Simulation summary

PbLi$_2$Rb$_2$O$_4$ [C2/m, no. 12] was studied in GGA-PBEsol, where its static relative permittivity equals 12.
ordered In$_{0.25}$Al$_{0.25}$Ga$_{0.5}$P$_{0.75}$As$_{0.25}$ [Pm, no. 6] was studied in r²SCAN, where its highest Γ-point phonon frequency of the simulation cell equals 430.3 cm^-1 and its ΔE$_{mix}$ vs. Amm2 InGa$_3$P$_3$As and Amm2 InAl$_3$P$_3$As equals -0.266 meV atom⁻¹.